Calculated properties

## Ga₃NSb₂ (No. 71), keeping the In₃NSb₂ lattice
rev-vdW-DF2 results
theoretical energy gap: 0.00 eV

## Cd₅PbSe₆ (No. 156), +1.2% (0001) biaxial strain
PBE results
unit-cell edge length a: 4.463 Å
cell parameter along the c axis: 22.14 Å
mass per unit volume: 5.403 g/cm3
average nearest-neighbour interatomic distance: 2.721 Å
shortest bond length from Pb to its first coordination sphere: 2.917 Å
maximum distance from Pb to its first-shell neighbors: 3.124 Å

## PbInLi₂ (No. 225)
AM05 results
remark: doubtful
density of states within about 0.2 eV of the Fermi energy: 0.367 states/eV per atom
Fermi velocity averaged over the Fermi surface: 10.78 10⁵ m/s

## ZnMg₄O₅ (No. 87), -2% (001) biaxial strain
PET-OMAD-S (machine-learned potential) results
atomic volume: 9.2 Å^3/atom

## Zr3CN (R3c), +1.2% biaxial strain in the (0001) plane
PET-OMat-S (machine-learned potential) results
atomic volume: 15.2 Å^3/atom

## AgSr₂O₄ (No. 139), +0.5% [100] uniaxial strain
PET-OMat-S (machine-learned potential) results
atomic volume: 15.0 Å^3/atom

## AlCuTe₂ (No. 156), -1% (0001) biaxial strain
AM05 results
E_strain: 1.918 meV atom⁻¹
direction-averaged in-plane stress σ_ip (positive for tension): -1.126 GPa

## ReSTe (No. 160)
rev-vdW-DF2 results
density of states within about 0.2 eV of the Fermi energy: 0.849 states/eV per atom
Fermi velocity averaged over the Fermi surface: 2.755 10⁵ m/s

## InSc₄BN₆ (No. 8)
PBEsol results
atomic volume: 11.3 Å^3/atom

## Ga₃AlSb₄ (No. 156), pressure: 4 GPa
SevenNet-0 (machine-learned potential) results
atomic volume: 27.9 Å^3/atom

## W₂VCN₂ (No. 8), -1.5% (010) biaxial strain
r2SCAN results
density of states within about 0.2 eV of the Fermi energy: 0.311 states/eV per atom

## InSb (Pmmn), -2.25% uniaxial strain along [100], other dimensions held
PBE results
density of states within about 0.2 eV of the Fermi energy: 0.407 states/eV per atom
Fermi velocity averaged over the Fermi surface: 10.54 10⁵ m/s

## V₂NbTaO₁₀ (No. 6)
GLLB-SC results
harmonic mean of the directional hole effective masses: 4.768 mₑ

## VTiZr₂Si₄ (No. 25), pressure: 12 GPa
PBEsol results
density of states within about 0.2 eV of the Fermi energy: 0.487 states/eV per atom

## pyrite-type MgTe₂, -1.5% (111) biaxial strain
LDA results
remark: without LO-TO splitting
maximum zone-center phonon frequency (no LO-TO splitting): 251 cm^-1

## Zn₅CuO₆ (No. 156)
MACE-MPA-0 (machine-learned potential) results
atomic volume: 12.3 Å^3/atom